First-principles data

Zn8AuP15 [P1] by HSE06 hybrid DFT -> calculated maximum bandgap in the neighbourhood of the Fermi energy 0.521 eV, calculated gap between the highest occupied and lowest unoccupied levels 0.521 eV
tetragonal barium indium oxide (Ba4In2O) [I41/amd], zinc dopant on an indium site (ZnIn), 1-in-8 replacement by GGA-PBEsol -> near-Fermi-level density of states (DOS, window half-width ≈ 0.4 eV) 0.486 states/eV per atom
tetragonal intermetallic HfIrRh2 [P4/mmm], platinum dopant on a rhodium site (PtRh), 1-in-16 replacement by r2SCAN meta-GGA -> near-Fermi-level density of states (DOS, window half-width ≈ 0.4 eV) 0.758 states/eV per atom
KYIn2I6 [R3], neutral Y-on-In antisite (site 1 of 2), 30-atom cell by GGA-PBEsol -> total spin magnetic moment of the cell 2 μB, maximum site-projected spin moment 0.472 μB
tetragonal sodium cobalt oxide (Na3CoO2) [P42/mnm], magnesium dopant on a sodium site (MgNa) (11-fold site), 1-in-24 replacement by r2SCAN meta-GGA -> total spin magnetic moment of the cell 17 μB, maximum site-projected spin moment 1.822 μB
rhombohedral barium magnesium gold silicide (Ba2MgAu6Si) [R-3m] by SevenNet-0 (machine-learned potential) -> lowest zone-center optical phonon frequency (negative if imaginary) 39.39 cm^-1
tetragonal intermetallic TiRh5Zn2 [I4/mmm] by MACE-MPA-0 (machine-learned potential) -> bulk elastic modulus 186 GPa
PbRu2ZrO6 [R3], Ga substituting for Pb, 1 in 4 by r2SCAN meta-GGA -> near-Fermi-level density of states (DOS, window half-width ≈ 0.4 eV) 0.377 states/eV per atom, electron spin polarization in an energy window around EF -68.51 %, total spin magnetic moment of the cell 7 μB, maximum site-projected spin moment 0.869 μB
D019 WIr3, silver dopant on an iridium site (AgIr), 1-in-18 replacement by r2SCAN+SOC (remark: doubtful: it includes the strain energy of another functional's geometry) -> substitution energy 2.27 eV
alpha-WC, lead dopant on a tungsten site (PbW), 1-in-18 replacement by MS-PBEl (remark: doubtful: it includes the strain energy of another functional's geometry) -> substitution energy 7.83 eV
monoclinic intermetallic Ca4AgPd3Zn2 [C2] by r2SCAN meta-GGA -> average distance between Pd and its 10 nearest neighbours 2.934 angstrom, average distance between Ag and its 10 nearest neighbours 2.979 angstrom
RhPt3Al4 [R3], neutral Rh vacancy, 32-atom cell by r2SCAN meta-GGA -> near-Fermi-level density of states (DOS, window half-width ≈ 0.4 eV) 0.358 states/eV per atom
orthorhombic cesium ytterbium iodide (CsYbI3) [Pnma], (001)-oriented surface, 16.6-Å-thick slab by HSEsol (remark: 4f levels left out) -> calculated Eg (direct) 4.639 eV
Ti2SbTe2 [R-3m], neutral Sb interstitial, 35-atom cell, from the pure elements by PET-OMAD-S (machine-learned potential) (remark: doubtful: it includes the strain energy of another functional's geometry) -> defect formation enthalpy ΔHf 1.61 eV
rhombohedral samarium thallium selenide (SmTlSe2) [R-3m] by HSE06 hybrid DFT (remark: doubtful: the run may have ended in a false, metastable or unconverged electronic or spin state) -> near-Fermi-level density of states (DOS, window half-width ≈ 0.2 eV) 0.809 states/eV per atom, electron spin polarization in an energy window around EF 77.24 %, maximum site-projected spin moment 5.433 μB
tetragonal silver copper manganese selenide (AgCu2MnSe4) [I-42m], cadmium dopant on a silver site (CdAg), 1-in-4 replacement by GGA-PBEsol -> substitution energy -0.98 eV
rhombohedral Hf2GeSb [R3m], bismuth dopant on an antimony site (BiSb), 1-in-13 replacement by GGA-PBEsol -> near-Fermi-level density of states (DOS, window half-width ≈ 0.4 eV) 0.515 states/eV per atom
hexagonal WMoS3Se [P-6m2], vanadium dopant on a tungsten site (site 2 of 2), 1-in-6 replacement by GGA-PBEsol (remark: doubtful: it includes the strain energy of another functional's geometry) -> substitution energy -0.08 eV
rhombohedral intermetallic Mg3Ni2In2(11-20) [R-3m], 11.2-Å-thick slab by r2SCAN meta-GGA -> near-Fermi-level density of states (DOS, window half-width ≈ 0.2 eV) 0.426 states/eV per atom
cubic intermetallic ScFe4Ga [F-43m] by HSE06 hybrid DFT -> near-Fermi-level density of states (DOS, window half-width ≈ 0.4 eV) 0.372 states/eV per atom, electron spin polarization in an energy window around EF -15.89 %, maximum site-projected spin moment 2.982 μB
Mg5TiIr6 [Immm] by PET-OMAD-S (machine-learned potential) -> Hill shear modulus 82.32 GPa, Young's modulus (Voigt–Reuss–Hill average) 211.5 GPa, νH 0.285, speed of sound (longitudinal, polycrystalline) 4.663 km/s, transverse wave speed cT in a polycrystalline solid 2.558 km/s, θD from elastic constants 347.8 K
CaYAgAl [F-43m], (110) surface, 5.1 Å film by r2SCAN meta-GGA -> surface formation energy 0.83 J/m2
monoclinic hafnium titanium aluminum carbide (Hf4Ti2Al3C3) [C2/c], neutral aluminum-on-titanium antisite (AlTi), 24-atom simulation cell by AM05 -> near-Fermi-level density of states (DOS, window half-width ≈ 0.4 eV) 0.407 states/eV per atom
Ru2Co11NiZn2 [I4/mmm] by MACE-MPA-0 (machine-learned potential) -> Hill shear modulus 86.53 GPa, Young's modulus (Voigt–Reuss–Hill average) 223.9 GPa, ω_max(Γ) of the simulation cell 236.4 cm^-1, mixing energy relative to RuNi6Zn and RuCo6Zn in the P4/mmm structure 6.574 meV/atom, νH 0.293, speed of sound (longitudinal, polycrystalline) 5.670 km/s
LaAu4ZnAl2 [R-3m], Sn substituting for Zn, 1 in 4 by r2SCAN meta-GGA -> unit-cell parameter a 4.373 angstrom, unit-cell parameter c 28.68 angstrom, ⟨dNN⟩ (dopant site, 8-fold coordination) 2.873 angstrom, volume change per atom 2.671 %
Mg7In4Sn [P-3m1], neutral Mg vacancy (site 4 of 4), 48-atom cell, from the pure elements by GGA-PBEsol (remark: doubtful) -> defect formation enthalpy ΔHf 0.95 eV
tetragonal intermetallic HfTaMn2(110) [P4/mmm], 8.7-Å-thick slab by HSE06 hybrid DFT -> calculated energy band gap 0.00 eV
hexagonal titanium copper silicide (Ti3Cu4Si2) [P-62m], (10-10)-oriented surface, 10.5-Å-thick slab by HISS (remark: doubtful: it includes the strain energy of another functional's geometry) -> surface formation energy 2.44 J/m2
Ga3AlN3As [Pm] by GGA-PBEsol -> near-Fermi-level density of states (DOS, window half-width ≈ 0.4 eV) 0.057 states/eV per atom
orthorhombic RuCo2Ni2RhAl6 [Pmm2] by vdW-DF2 -> near-Fermi-level density of states (DOS, window half-width ≈ 0.4 eV) 0.397 states/eV per atom, electron spin polarization in an energy window around EF 0.99 %, maximum site-projected spin moment 0.508 μB
orthorhombic cesium palladium gold oxide (Cs2PdAuO4) [Amm2], neutral palladium monovacancy (VPd), 32-atom simulation cell by GGA-PBEsol -> near-Fermi-level density of states (DOS, window half-width ≈ 0.4 eV) 0.676 states/eV per atom
monoclinic Ge3AsP2 [C2/m], indium dopant on a germanium site (InGe) (next to 1 Ge and 3 P), 1-in-18 replacement by HSE06+D3(BJ) (remark: doubtful) -> total spin magnetic moment of the cell 0.500 μB, maximum site-projected spin moment 0.050 μB